[PET-OMAD-S (machine-learned potential)] Si5GeN8 (space group Cc), +4.5% shear strain between [001] and [010]: energy relative to the unstrained cell = 7.768 meV/atom, shear stress = 5.136 GPa